Relaxed structures from a DFT study of the recoil ejection of AlCl from the surface of initially bare Al(100), then modified (added Cl: 6.3 per nm²)

They can include metastable forms, forms that only their symmetry keeps from distorting, and reference structures, such as a clean host or a free molecule. Many lattices were held, and may come from another functional. Learned potentials proposed many of the starting structures, and made any amorphous part.

A slab (80 Al and 8 Cl atoms), relaxed in r2SCAN with the first 32 atoms held:
88
Lattice="11.281 0 0 0 11.281 0 0 0 27.2" pbc="T T F"
Al 1.41 1.41 2
Al 4.23 1.41 2
Al 7.051 1.41 2
Al 9.871 1.41 2
Al 1.41 4.23 2
Al 4.23 4.23 2
Al 7.051 4.23 2
Al 9.871 4.23 2
Al 1.41 7.051 2
Al 4.23 7.051 2
Al 7.051 7.051 2
Al 9.871 7.051 2
Al 1.41 9.871 2
Al 4.23 9.871 2
Al 7.051 9.871 2
Al 9.871 9.871 2
Al 0 0 3.994
Al 2.82 0 3.994
Al 5.641 0 3.994
Al 8.461 0 3.994
Al 0 2.82 3.994
Al 2.82 2.82 3.994
Al 5.641 2.82 3.994
Al 8.461 2.82 3.994
Al 0 5.641 3.994
Al 2.82 5.641 3.994
Al 5.641 5.641 3.994
Al 8.461 5.641 3.994
Al 0 8.461 3.994
Al 2.82 8.461 3.994
Al 5.641 8.461 3.994
Al 8.461 8.461 3.994
Al 9.859 1.408 6.048
Al 9.866 4.233 6.033
Al 1.427 1.385 6.071
Al 4.232 1.41 6.061
Al 7.02 1.403 6.095
Al 1.43 4.221 6.096
Al 4.22 4.233 6.102
Al 7.033 4.227 6.109
Al 1.405 7.03 6.105
Al 4.223 7.05 6.069
Al 7.051 7.031 6.066
Al 9.878 7.047 6.083
Al 1.422 9.856 6.083
Al 4.216 9.867 6.07
Al 7.045 9.86 6.093
Al 9.897 9.873 6.076
Al 11.24 2.777 8.037
Al 8.496 5.602 8.046
Al 0.01 0.006 8.106
Al 2.835 0 8.071
Al 5.63 0.015 8.096
Al 8.461 0.012 8.146
Al 8.449 2.798 8.108
Al 11.263 5.636 8.144
Al 5.606 8.45 8.126
Al 8.496 8.504 8.076
Al 2.837 2.787 8.165
Al 5.593 2.843 8.192
Al 2.804 5.606 8.196
Al 5.623 5.641 8.172
Al 0.044 8.432 8.172
Al 2.82 8.427 8.166
Al 1.258 4.124 10.029
Al 7.269 7.109 9.955
Al 1.428 1.403 10.14
Al 9.935 1.468 10.149
Al 9.749 4.234 10.122
Al 9.983 7.021 10.137
Al 9.918 9.85 10.111
Al 1.436 9.947 10.099
Al 6.973 9.895 10.128
Al 4.218 1.199 10.154
Al 6.987 1.482 10.166
Al 6.99 4.238 10.183
Al 4.195 9.711 10.209
Al 8.472 0.004 11.823
Cl 4.089 7.86 12.047
Cl 2.068 4.781 12.124
Cl 5.694 4.655 12.183
Al 6.079 6.895 12.19
Cl 10.98 7.292 12.401
Cl 10.137 4.011 13.396
Al 0.372 5.468 13.429
Cl 8.498 0.034 13.918
Cl 7.024 7.397 13.991
Cl 1.236 5.993 15.243
